| Crystal | Space group | System | Method | Remark | Change in defect formation energy at +2% biaxial strain in the (001) plane for charge state 0 [meV] |
|---|---|---|---|---|---|
| quartz (silicon dioxide) | P3₂21 | O-site C adjacent to Si-site Mg, global-minimum configuration found for each charge state | HSE06 | the spin is unsure; the supercell may bias an open shell's anisotropy; it may have changed its form; not checked against measurements | 232 |